Relaxed structures from a DFT study of interstitial H near the interface of Al2O3 on Ge(001)

They can include metastable forms and reference structures, such as a clean host or a free molecule. Learned potentials proposed many of the starting structures, and made any amorphous part.

A periodic cell (Al52Ge96H5O90, net moment 1 μB), relaxed in r2SCAN:
243
Lattice="11.3521 0 0 0 11.3521 0 0.9681 0.4424 29.8057" pbc="T T T"
O 8.523 8.765 0.083
Ge 5.024 10.57 0.42
Ge 2.074 1.968 0.51
Ge 4.407 4.236 0.477
Ge 7.493 1.415 0.696
Ge 10.591 4.867 0.715
Ge 1.071 6.529 0.806
Ge 7.464 7.453 0.824
Ge 9.887 9.716 0.874
Ge 3.351 0.309 1.882
Ge 5.975 2.923 1.91
Ge 0.289 3.019 1.9
Ge 3.072 5.723 1.954
Ge 5.823 8.787 1.974
Ge 8.843 5.841 2.084
Ge 0.236 8.456 2.066
Ge 8.767 0.046 2.202
Ge 1.753 10.099 3.208
Ge 4.462 7.234 3.326
Ge 10.283 1.534 3.38
Ge 7.337 4.393 3.36
Ge 4.633 1.576 3.494
Ge 1.75 4.281 3.456
Ge 7.326 9.976 3.543
Ge 10.182 7.209 3.613
Ge 0.35 0.098 4.762
Ge 8.791 2.945 4.772
Ge 5.92 5.822 4.771
Ge 3.071 8.652 4.755
Ge 5.968 0.101 4.909
Ge 3.146 2.913 4.898
Ge 0.301 5.714 4.864
Ge 8.757 8.611 4.969
Ge 10.205 4.316 6.248
Ge 4.545 4.392 6.248
Ge 1.688 7.204 6.232
Ge 4.504 10.011 6.237
Ge 10.239 10.068 6.246
Ge 1.72 1.468 6.27
Ge 7.407 1.531 6.27
Ge 7.332 7.157 6.295
Ge 0.262 2.885 7.655
Ge 5.952 2.946 7.661
Ge 8.779 5.723 7.663
Ge 3.109 5.784 7.664
Ge 0.254 8.596 7.658
Ge 5.915 8.6 7.669
Ge 3.114 11.399 7.685
Ge 8.815 11.456 7.689
Ge 4.535 1.488 9.08
Ge 10.219 1.502 9.121
Ge 1.689 4.309 9.065
Ge 7.376 4.326 9.097
Ge 10.187 7.149 9.083
Ge 4.52 7.188 9.094
Ge 1.68 9.991 9.079
Ge 7.354 10.012 9.083
Ge 3.078 2.86 10.507
Ge 8.763 2.894 10.519
Ge 11.61 5.699 10.49
Ge 5.954 5.764 10.476
Ge 3.077 8.575 10.493
Ge 8.748 8.555 10.494
Ge 5.946 11.44 10.523
Ge 11.648 11.419 10.498
Ge 4.545 4.307 11.836
Ge 10.199 9.993 11.839
Ge 10.195 4.273 11.937
Ge 1.686 7.122 11.894
Ge 4.449 10.028 11.9
Ge 1.675 1.44 12.007
Ge 7.372 1.49 11.979
Ge 7.325 7.15 11.963
Ge 11.61 8.578 13.232
Ge 5.914 2.966 13.345
Ge 3.139 5.672 13.261
Ge 8.757 5.663 13.341
Ge 5.826 8.609 13.299
Ge 8.842 11.374 13.313
Ge 11.51 2.771 13.418
Ge 3.057 11.342 13.472
Ge 1.708 4.227 14.639
Ge 10.176 7.2 14.629
Ge 7.26 10.064 14.635
Ge 4.483 7.106 14.737
Ge 4.627 1.422 14.778
Ge 7.451 4.191 14.869
Ge 1.481 9.908 14.877
Ge 10.205 1.251 14.993
Ge 11.732 5.833 15.877
Ge 8.547 8.51 15.942
Ge 6.5 0.553 16.041
Ge 6.303 6.011 15.997
Ge 3.066 2.77 16.098
Ge 2.792 8.275 16.129
Ge 8.337 2.281 16.186
Ge 10.927 10.596 16.456
O 7.527 7.189 16.68
O 1.462 7.029 16.849
H 11.018 5.154 17.058
O 9.18 9.493 17.311
H 1.415 1.111 17.415
O 1.893 1.964 17.361
O 3.615 9.091 17.411
H 6.044 0.258 17.462
O 6.221 3.343 17.522
O 3.442 3.776 17.524
O 5.691 5.973 17.704
O 8.758 2.446 17.936
O 11.658 10.907 18.029
O 6.518 9.16 18.138
Al 5.017 4.357 18.227
Al 1.851 3.306 18.648
Al 1.024 6.78 18.636
Al 6.601 7.374 18.555
Al 4.806 9.211 18.646
Al 7.035 2.525 18.895
O 1.797 5.185 18.885
O 11.442 3.158 19.032
Al 8.364 9.376 18.981
O 5.803 1.336 19.209
O 1.319 8.344 19.238
O 10.779 6.23 19.363
O 8.164 7.592 19.367
Al 11.731 9.783 19.442
Al 9.897 2.27 19.538
O 5.09 7.748 19.593
O 4.491 4.76 19.831
O 10.076 9.172 19.813
O 4.475 10.443 19.872
O 7.71 10.64 20.034
O 8.214 1.808 20.145
O 6.935 3.862 20.105
Al 11.171 4.621 20.141
Al 6.047 11.345 20.197
O 2.556 3.091 20.259
Al 9.799 7.453 20.345
Al 2.808 4.971 20.406
O 10.335 0.72 20.56
O 9.734 3.767 20.684
O 1.401 10.744 20.679
Al 3.145 10.534 21.07
Al 5.693 4.466 21.205
O 3.028 6.603 21.151
Al 8.587 0.369 21.29
O 1.093 5.009 21.328
Al 4.59 7.577 21.302
Al 8.173 3.234 21.372
Al 11.67 0.481 21.665
O 5.677 6.177 21.699
O 11.189 7.416 21.735
O 8.789 7.015 21.826
Al 2.751 2.452 21.907
O 3.468 0.709 22.011
Al 1.432 6.657 21.957
O 3.547 9.059 22.001
O 6.242 11.536 21.972
O 4.554 3.391 22.097
O 6.263 8.536 22.131
O 0.995 1.944 22.327
Al 7.094 6.988 22.327
O 8.623 1.787 22.457
O 7.274 4.314 22.467
O 8.524 10.403 22.654
Al 4.919 0.645 23.07
Al 10.048 7.142 23.073
Al 6.78 9.925 23.097
O 11.293 10.928 23.155
O 2.578 3.296 23.535
O 1.723 6.754 23.625
Al 3.867 9.123 23.766
Al 4.299 3.523 23.853
O 5.125 10.428 23.881
O 7.409 6.5 24.004
Al 9.761 10.307 23.973
Al 0.889 2.728 24.06
Al 8.817 1.906 24.162
Al 7.128 4.634 24.184
O 10.382 5.825 24.248
O 10.004 8.505 24.181
O 4.835 1.879 24.316
O 10.278 2.917 24.392
O 4.448 7.65 24.383
O 5.307 4.829 24.571
O 2.592 10.052 24.647
Al 1.053 10.949 24.572
O 7.364 2.793 24.653
Al 12.124 5.957 24.745
O 7.158 9.189 24.838
O 9.019 11.662 24.956
O 1.313 1.268 25.067
O 0.846 4.267 25.197
Al 9.944 4.409 25.397
Al 7.651 7.543 25.396
Al 4.91 6.402 25.451
O 11.21 10.109 25.586
O 8.171 4.745 25.735
Al 10.725 8.296 25.95
Al 5.172 1.52 26.061
O 6.577 0.435 26.188
O 12.02 7.011 26.165
Al 6.428 10.032 26.279
Al 7.303 3.274 26.398
O 9.056 7.689 26.425
Al 3.257 10.17 26.372
O 3.729 0.606 26.453
O 6.343 6.949 26.486
O 2.77 3.119 26.639
O 3.784 5.913 26.727
Al 8.401 11.746 26.716
Al 2.132 1.464 26.771
O 5.622 3.039 26.846
Al 0.924 3.856 26.974
O 2.775 8.527 26.971
O 4.893 9.634 26.972
O 8.466 2.186 27.062
O 10.457 4.053 27.06
O 1.703 10.987 27.232
Al 2.156 6.85 27.278
O 7.93 10.017 27.322
Al 11.272 10.609 27.435
O 10.001 0.432 27.548
O 11.959 2.19 27.527
Al 3.508 4.354 27.59
O 10.724 8.948 27.668
Al 10.15 2.298 27.801
O 1.803 5.101 27.87
Al 8.988 8.716 27.956
Al 6.395 6.856 28.288
Al 3.883 8.634 28.449
O 6.254 5.213 28.881
O 8.002 7.491 28.894
H 5.561 10.531 28.867
O 2.644 1.369 28.972
O 2.542 7.351 28.98
Al 2.137 11.056 29
H 10.976 5.044 29.147
O 5.245 7.807 29.095
O 11.77 10.833 29.317
O 3.972 3.777 29.361
O 9.678 2.582 29.499
O 3.296 9.937 29.475
O 7.333 0.738 29.68

A periodic cell (Al52Ge96H5O90, charge +1), relaxed in r2SCAN:
243
Lattice="11.3521 0 0 0 11.3521 0 0.9681 0.4424 29.8057" pbc="T T T"
O 8.522 8.754 0.082
Ge 5.011 10.566 0.412
Ge 2.065 1.964 0.507
Ge 4.401 4.232 0.479
Ge 7.486 1.409 0.692
Ge 10.575 4.856 0.708
Ge 1.059 6.518 0.804
Ge 7.455 7.445 0.817
Ge 9.884 9.709 0.871
Ge 3.335 0.299 1.88
Ge 5.961 2.91 1.909
Ge 0.271 3.007 1.896
Ge 3.055 5.709 1.955
Ge 5.804 8.774 1.963
Ge 8.825 5.827 2.08
Ge 0.221 8.441 2.068
Ge 8.75 11.383 2.198
Ge 1.73 10.085 3.209
Ge 4.443 7.223 3.324
Ge 10.261 1.519 3.379
Ge 7.317 4.38 3.36
Ge 4.613 1.565 3.493
Ge 1.728 4.267 3.454
Ge 7.303 9.962 3.537
Ge 10.16 7.193 3.61
Ge 0.319 0.078 4.767
Ge 8.764 2.927 4.771
Ge 5.893 5.804 4.772
Ge 3.045 8.634 4.754
Ge 5.941 0.083 4.905
Ge 3.119 2.893 4.897
Ge 0.274 5.695 4.861
Ge 8.728 8.591 4.963
Ge 10.177 4.296 6.246
Ge 1.658 7.184 6.232
Ge 4.474 9.995 6.235
Ge 1.69 1.448 6.268
Ge 7.374 1.512 6.27
Ge 4.513 4.372 6.252
Ge 7.304 7.14 6.293
Ge 10.199 10.042 6.253
Ge 5.916 2.922 7.666
Ge 11.579 2.859 7.65
Ge 8.745 5.698 7.66
Ge 3.073 5.761 7.668
Ge 5.879 8.578 7.663
Ge 11.571 8.566 7.663
Ge 3.077 11.376 7.683
Ge 8.768 11.43 7.696
Ge 4.489 1.463 9.084
Ge 10.181 1.475 9.115
Ge 1.65 4.278 9.066
Ge 7.343 4.305 9.097
Ge 10.15 7.111 9.09
Ge 4.488 7.167 9.09
Ge 1.641 9.967 9.078
Ge 7.293 9.99 9.096
Ge 3.036 2.835 10.514
Ge 8.722 2.859 10.511
Ge 5.914 5.738 10.474
Ge 11.572 5.652 10.504
Ge 3.037 8.549 10.487
Ge 8.701 8.526 10.486
Ge 5.873 11.412 10.548
Ge 11.603 11.392 10.496
Ge 4.503 4.285 11.837
Ge 10.149 9.967 11.83
Ge 1.663 7.083 11.881
Ge 4.362 9.997 11.941
Ge 1.622 1.409 12.011
Ge 7.317 1.472 11.968
Ge 10.151 4.214 11.954
Ge 7.28 7.128 11.959
Ge 11.557 8.522 13.192
Ge 5.866 2.94 13.341
Ge 3.102 5.644 13.269
Ge 8.709 5.625 13.325
Ge 5.778 8.582 13.305
Ge 8.767 11.338 13.292
Ge 11.487 2.725 13.456
Ge 2.956 11.328 13.527
Ge 10.166 7.134 14.598
Ge 7.194 10.055 14.643
Ge 1.682 4.202 14.665
Ge 4.449 7.081 14.744
Ge 4.581 1.399 14.782
Ge 7.398 4.185 14.857
Ge 1.373 9.794 14.904
Ge 10.05 1.249 14.989
Ge 11.712 5.807 15.904
Ge 8.57 8.508 15.856
Ge 6.308 6.032 15.995
Ge 6.433 0.531 16.073
Ge 3.078 2.78 16.116
Ge 8.226 2.303 16.23
Ge 2.787 8.25 16.161
Ge 10.888 10.675 16.494
O 7.561 7.213 16.651
O 1.45 7.01 16.857
H 10.982 5.151 17.085
O 9.348 9.592 17.154
O 1.904 1.982 17.377
O 3.672 9.092 17.386
H 5.958 0.293 17.504
H 1.445 1.12 17.463
O 6.266 3.349 17.526
O 3.484 3.785 17.528
O 5.747 5.984 17.712
O 8.766 2.445 17.943
O 11.682 10.951 18.027
O 6.601 9.193 18.107
Al 5.059 4.367 18.237
Al 6.659 7.396 18.542
Al 4.87 9.242 18.622
Al 1.872 3.324 18.666
Al 1.053 6.787 18.651
Al 7.069 2.536 18.92
O 1.833 5.195 18.883
O 11.462 3.176 19.047
Al 8.421 9.416 18.956
O 5.839 1.338 19.195
O 1.358 8.371 19.201
O 8.239 7.629 19.309
O 10.812 6.244 19.369
Al 11.783 9.81 19.437
Al 9.926 2.283 19.565
O 5.16 7.785 19.574
O 4.522 4.777 19.832
O 10.12 9.198 19.756
O 4.519 10.458 19.856
O 7.756 10.66 20.02
O 6.957 3.875 20.111
O 8.241 1.823 20.163
Al 11.193 4.637 20.16
Al 6.088 11.358 20.201
O 2.585 3.109 20.267
Al 9.84 7.48 20.336
Al 2.841 4.99 20.412
O 10.363 0.732 20.568
O 9.756 3.785 20.699
O 1.439 10.765 20.669
O 3.057 6.636 21.13
Al 3.188 10.557 21.063
Al 5.72 4.486 21.217
Al 8.613 0.384 21.312
O 1.125 5.037 21.328
Al 4.63 7.607 21.287
Al 8.196 3.249 21.392
Al 11.702 0.494 21.672
O 5.708 6.203 21.683
O 11.218 7.449 21.722
O 8.815 7.041 21.802
Al 2.779 2.47 21.917
O 3.508 0.728 21.999
Al 1.464 6.687 21.955
O 3.583 9.08 21.989
O 6.285 11.559 21.967
O 4.574 3.417 22.103
O 6.297 8.557 22.12
O 1.024 1.958 22.329
Al 7.124 7.007 22.326
O 8.652 1.803 22.469
O 7.288 4.333 22.469
O 8.554 10.412 22.656
Al 4.955 0.663 23.067
Al 10.071 7.158 23.064
Al 6.811 9.932 23.108
O 11.323 10.935 23.154
O 2.6 3.31 23.544
O 1.746 6.773 23.622
Al 3.892 9.139 23.762
Al 4.322 3.537 23.863
O 5.153 10.442 23.868
O 7.444 6.514 23.996
Al 9.792 10.319 23.983
Al 0.912 2.739 24.071
Al 8.839 1.919 24.177
Al 7.149 4.651 24.189
O 10.405 5.834 24.231
O 10.024 8.514 24.177
O 4.857 1.89 24.316
O 10.301 2.929 24.398
O 4.472 7.663 24.374
O 5.328 4.848 24.57
O 2.616 10.061 24.646
Al 1.076 10.959 24.578
O 7.383 2.811 24.651
Al 12.145 5.97 24.739
O 7.175 9.196 24.84
O 9.036 11.671 24.959
O 1.331 1.278 25.073
O 0.863 4.281 25.201
Al 9.965 4.425 25.398
Al 7.666 7.548 25.398
Al 4.917 6.417 25.451
O 11.221 10.121 25.581
O 8.19 4.761 25.736
Al 10.738 8.302 25.95
Al 5.186 1.526 26.065
O 6.591 0.44 26.188
O 12.033 7.019 26.16
Al 6.444 10.037 26.284
Al 7.318 3.287 26.398
O 9.072 7.693 26.423
Al 3.273 10.176 26.376
O 3.742 0.612 26.457
O 6.354 6.955 26.484
O 2.78 3.127 26.644
Al 8.412 0.401 26.719
O 3.79 5.922 26.725
Al 2.147 1.471 26.785
O 5.637 3.049 26.844
Al 0.936 3.864 26.978
O 2.787 8.534 26.976
O 4.907 9.638 26.972
O 8.48 2.194 27.056
O 10.47 4.064 27.063
O 1.712 10.989 27.233
Al 2.163 6.857 27.279
O 7.944 10.021 27.324
Al 11.279 10.617 27.435
O 11.968 2.199 27.533
O 10.011 0.44 27.553
Al 3.516 4.364 27.593
O 10.735 8.956 27.667
Al 10.159 2.307 27.804
O 1.812 5.109 27.876
Al 8.999 8.716 27.956
Al 6.395 6.856 28.287
Al 3.885 8.636 28.459
O 6.244 5.214 28.883
O 8.004 7.487 28.887
H 5.556 10.532 28.855
O 2.65 1.365 28.964
O 2.538 7.358 28.985
Al 2.14 11.052 29.003
H 10.963 5.033 29.138
O 5.248 7.808 29.099
O 11.774 10.833 29.323
O 3.969 3.773 29.366
O 9.673 2.582 29.503
O 3.301 9.939 29.486
O 7.321 0.735 29.678

A periodic cell (Al52Ge96H5O90, net moment 1 μB), relaxed in r2SCAN:
243
Lattice="11.3521 0 0 0 11.3521 0 0.9681 0.4424 29.8057" pbc="T T T"
O 8.512 8.755 0.076
Ge 5.021 10.569 0.426
Ge 2.059 1.955 0.506
Ge 4.396 4.224 0.476
Ge 7.483 1.412 0.697
Ge 10.582 4.866 0.72
Ge 1.064 6.526 0.809
Ge 7.455 7.445 0.831
Ge 9.875 9.708 0.875
Ge 3.348 0.312 1.885
Ge 5.972 2.927 1.909
Ge 0.286 3.019 1.901
Ge 3.07 5.726 1.947
Ge 5.822 8.792 1.979
Ge 8.842 5.845 2.093
Ge 0.234 8.459 2.064
Ge 8.764 0.047 2.198
Ge 1.749 10.105 3.208
Ge 4.457 7.239 3.325
Ge 10.278 1.538 3.378
Ge 7.333 4.398 3.361
Ge 4.631 1.585 3.494
Ge 1.751 4.287 3.452
Ge 7.327 9.983 3.546
Ge 10.182 7.218 3.617
Ge 0.357 0.116 4.758
Ge 8.797 2.96 4.769
Ge 5.925 5.839 4.768
Ge 3.076 8.667 4.752
Ge 5.975 0.117 4.907
Ge 3.15 2.928 4.898
Ge 0.31 5.728 4.861
Ge 8.762 8.625 4.974
Ge 10.212 4.335 6.244
Ge 4.55 4.412 6.245
Ge 1.695 7.223 6.232
Ge 4.512 10.03 6.234
Ge 10.248 10.089 6.241
Ge 1.722 1.489 6.271
Ge 7.415 1.55 6.268
Ge 7.332 7.174 6.298
Ge 8.836 0.133 7.686
Ge 0.28 2.924 7.653
Ge 5.967 2.976 7.655
Ge 3.125 5.812 7.664
Ge 8.799 5.755 7.657
Ge 0.268 8.625 7.656
Ge 5.928 8.632 7.669
Ge 3.135 11.433 7.675
Ge 4.554 1.522 9.074
Ge 10.238 1.542 9.117
Ge 1.702 4.354 9.072
Ge 7.399 4.356 9.088
Ge 4.531 7.221 9.096
Ge 10.202 7.184 9.083
Ge 1.704 10.025 9.067
Ge 7.377 10.044 9.078
Ge 3.11 2.911 10.494
Ge 8.786 2.936 10.519
Ge 5.989 5.807 10.463
Ge 11.648 5.778 10.502
Ge 3.09 8.617 10.495
Ge 8.778 8.601 10.498
Ge 5.999 11.497 10.511
Ge 11.684 11.464 10.481
Ge 4.578 4.359 11.822
Ge 10.242 10.051 11.833
Ge 10.216 4.341 11.918
Ge 1.689 7.218 11.945
Ge 4.505 10.07 11.857
Ge 1.711 1.491 11.986
Ge 7.415 1.534 11.999
Ge 7.353 7.191 11.962
Ge 3.188 5.756 13.225
Ge 5.96 3.03 13.334
Ge 5.873 8.67 13.288
Ge 11.634 8.724 13.313
Ge 8.937 11.437 13.326
Ge 11.553 2.859 13.377
Ge 8.81 5.744 13.354
Ge 3.164 11.415 13.412
Ge 1.752 4.318 14.576
Ge 7.351 10.097 14.607
Ge 4.508 7.168 14.726
Ge 10.193 7.298 14.675
Ge 4.664 1.504 14.769
Ge 7.49 4.25 14.858
Ge 1.653 10.078 14.889
Ge 10.321 1.376 14.997
Ge 11.758 5.878 15.835
Ge 6.568 0.597 15.966
Ge 3.024 2.813 16.033
Ge 6.326 6.072 15.972
Ge 8.583 8.595 16.026
Ge 2.797 8.31 16.124
Ge 8.4 2.322 16.168
Ge 0.713 0.367 16.6
O 7.494 7.259 16.706
O 1.5 7.039 16.84
H 11.06 5.161 17.008
O 1.804 1.921 17.146
O 3.554 9.137 17.442
O 9.105 9.521 17.389
H 6.187 11.46 17.351
O 3.413 3.722 17.535
O 6.099 3.215 17.606
O 5.705 5.947 17.687
O 8.746 2.489 17.95
O 11.708 10.996 18.13
Al 4.973 4.375 18.201
O 6.445 9.184 18.206
Al 6.593 7.388 18.543
Al 1.816 3.205 18.566
Al 1.01 6.756 18.612
Al 4.744 9.171 18.667
H 4.989 1.411 18.875
Al 7.105 2.584 18.899
O 1.742 5.125 18.861
O 11.424 3.086 19.003
Al 8.396 9.356 19
O 1.304 8.318 19.226
O 5.812 1.313 19.361
O 10.765 6.199 19.354
O 8.137 7.58 19.394
Al 11.721 9.764 19.412
Al 9.892 2.221 19.545
O 5.036 7.703 19.591
O 4.478 4.725 19.823
O 10.084 9.144 19.851
O 4.442 10.449 19.878
O 8.172 1.773 20.142
O 6.948 3.868 20.116
Al 11.177 4.575 20.091
O 7.719 10.614 20.065
O 2.556 2.999 20.192
Al 6.059 11.168 20.28
Al 2.776 4.903 20.361
Al 9.792 7.418 20.352
O 10.303 0.697 20.587
O 9.735 3.724 20.666
O 1.377 10.692 20.713
O 2.992 6.539 21.122
Al 3.105 10.494 21.1
Al 5.682 4.455 21.209
Al 8.586 0.348 21.323
O 1.089 4.919 21.308
Al 4.535 7.517 21.293
Al 8.176 3.223 21.388
Al 11.652 0.441 21.673
O 5.657 6.163 21.706
O 11.18 7.338 21.741
O 8.776 6.987 21.833
Al 2.719 2.421 21.885
O 3.456 0.677 22.011
Al 1.412 6.568 21.954
O 3.538 9.013 21.999
O 6.227 11.51 22
O 4.54 3.363 22.077
O 6.269 8.539 22.125
O 0.977 1.913 22.316
Al 7.079 6.985 22.325
O 8.605 1.776 22.462
O 7.256 4.294 22.47
O 8.511 10.39 22.681
Al 4.892 0.612 23.09
Al 10.033 7.107 23.079
Al 6.777 9.89 23.142
O 11.276 10.908 23.169
O 2.563 3.267 23.513
O 1.734 6.677 23.614
Al 4.282 3.497 23.839
Al 3.852 9.087 23.772
O 5.105 10.394 23.889
O 7.391 6.483 24.002
Al 9.758 10.283 23.999
Al 0.877 2.703 24.057
Al 8.801 1.885 24.174
Al 7.11 4.616 24.187
O 9.996 8.476 24.181
O 4.821 1.859 24.316
O 10.372 5.796 24.254
O 10.264 2.895 24.388
O 4.441 7.613 24.372
O 5.288 4.803 24.561
O 2.576 10.024 24.642
Al 1.039 10.928 24.582
O 7.349 2.776 24.655
Al 12.116 5.925 24.749
O 7.145 9.164 24.857
O 9.004 11.644 24.966
O 1.305 1.248 25.065
O 0.84 4.234 25.194
Al 9.928 4.385 25.398
Al 7.639 7.511 25.406
Al 4.896 6.374 25.453
O 11.185 10.091 25.585
O 8.156 4.73 25.734
Al 10.711 8.27 25.955
Al 5.16 1.502 26.066
O 6.564 0.413 26.191
O 12.012 6.991 26.156
Al 6.42 10.011 26.302
O 3.717 0.584 26.447
Al 7.29 3.258 26.404
O 9.044 7.669 26.431
Al 3.245 10.15 26.374
O 6.329 6.92 26.488
O 2.761 3.1 26.639
O 3.768 5.891 26.724
Al 8.388 11.729 26.728
Al 2.124 1.446 26.779
O 5.612 3.02 26.846
Al 0.912 3.834 26.973
O 2.764 8.505 26.962
O 4.878 9.611 26.97
O 8.457 2.17 27.056
O 10.445 4.035 27.056
O 1.689 10.967 27.225
Al 2.144 6.83 27.278
O 7.923 9.999 27.332
Al 11.258 10.59 27.445
O 11.946 2.17 27.523
O 9.989 0.414 27.552
Al 3.491 4.337 27.596
O 10.718 8.925 27.668
Al 10.139 2.282 27.804
O 1.786 5.082 27.865
Al 8.982 8.697 27.97
Al 6.388 6.835 28.293
Al 3.871 8.613 28.447
O 6.24 5.191 28.872
O 7.991 7.473 28.9
H 5.548 10.526 28.878
O 2.633 1.353 28.962
O 2.532 7.333 28.975
Al 2.126 11.04 28.999
O 5.235 7.79 29.089
H 10.966 5.046 29.152
O 11.76 10.817 29.311
O 3.957 3.764 29.356
O 9.666 2.576 29.494
O 3.286 9.92 29.462
O 7.325 0.737 29.671
